DFT results

Within DD-PBE0 on HSE06 geometries, the N-Al pair (N_Ge–Al_Ge) in diamond-cubic Ge (at the measured lattice, charge -1, spin 1/2, about Cs symmetry, nucleus: Ge with 4 Ge at 2.45 Å, 6.22 Å from the atom with the most spin) (remark: this charge is never the stable one) is found to have a net spin on the atom (in its Voronoi cell) of 0.019 electrons.

The O-Sn pair (O_i–Sn_Hf) in m-HfO2 (charge -1, spin 1/2, about C1 symmetry, nucleus: Hf with 8 O at 2.06 to 2.32 Å, 2.1 Å from the atom with the most spin) was studied in r2SCAN on HSE06 geometries (remark: this charge is never the stable one), where its net spin on the atom (in its Voronoi cell) equals -0.014 electrons.

A Fe dopant on a Si site (Fe_Si) in 3C-SiC (3C polytype, charge +1, spin 1/2, about D2d symmetry, nucleus: Si with 4 C at 1.88 to 1.89 Å, 4.36 Å from the atom with the most spin, mean of 2 alike) was studied in r2SCAN on HSE06 geometries (remark: the ground state is unsure; may be spin-contaminated), where its net spin on the atom (in its Voronoi cell) equals 0.000 electrons.

Within PBEsol on HSE06 geometries, the Ge-Au pair (Ge_Si–Au_Si) in diamond cubic Si in Fd-3m (charge +1, spin 1, about Cs symmetry, nucleus: Si with 4 Si at 2.35 to 2.36 Å, 5.87 Å from the atom with the most spin) (remark: the ground state is unsure) is found to have a net spin on the atom (in its Voronoi cell) of 0.026 electrons.